Computed values

r²SCAN+rVV10 on rev-vdW-DF2 geometries run on bare monoclinic ZrO2(-111), ordered monolayer of the carboxylic acid C12H24O3 (R-COOH → RCOO* + H*, R = 11-hydroxyundecyl, H* on a surface anion), 2.25 molecules per nm², 1 per cell (remark: not checked against measurements) finished: reaction energy per molecule (from the uncoated surface and the gas, negative if favourable) = -3.42 eV